Calculations on O substituting for F in KFeF3 (Pm-3m) (16.7% O) with r2SCAN meta-GGA yield an avg. dopant–NN distance (2 neighbors) of 1.845 Å and a volume change per atom of -2.455 %.